{"compound": "strontium hexafluorotitanate (SrTiF₆)", "space_group": "#166", "system": "biaxial ε_∥ = -2.25%, (0001) plane", "method": "r2SCAN meta-GGA", "remark": "doubtful: two programs disagree under PBEsol", "static dielectric constant": 14}
{"compound": "PBiO5", "space_group": "C2/c", "method": "r2SCAN meta-GGA", "static dielectric constant": 10}
{"compound": "BaMg2O3", "space_group": "Immm", "system": "at 4 GPa", "method": "DFT (PBEsol)", "static dielectric constant": 15}
{"compound": "Cl3 H4 N1 Pb1", "space_group": "#146", "system": "strained +1.12% in shear between [11̄00] and [0001]", "method": "r2SCAN meta-GGA", "static dielectric constant": 16}
{"compound": "Al4 In1 P4 Sb1", "space_group": "#160", "method": "GAM", "remark": "doubtful", "static dielectric constant": 11}
{"compound": "Cl3 Hg1 I1 Li2", "space_group": "#1", "method": "r2SCAN meta-GGA", "static dielectric constant": 7}
{"compound": "K1 La1 O2", "space_group": "#194", "method": "DFT (PBEsol)", "static dielectric constant": 18}
{"compound": "Lu1 O7 Sc1 Si2", "space_group": "#5", "method": "DFT (PBEsol)", "static dielectric constant": 10}
{"compound": "KHI2", "space_group": "P63/mmc", "method": "r2SCAN meta-GGA", "static dielectric constant": 10}
{"compound": "Hg1 Pb3 Se3 Te1", "space_group": "#160", "method": "DFT (PBEsol)", "remark": "doubtful", "static dielectric constant": 36}
{"compound": "ZnAlBSe4", "space_group": "I-4", "method": "r2SCAN meta-GGA", "static dielectric constant": 9}
{"compound": "Cs1 H1 Na1 P1", "space_group": "#156", "system": "P = 2 GPa", "method": "SG4", "static dielectric constant": 9}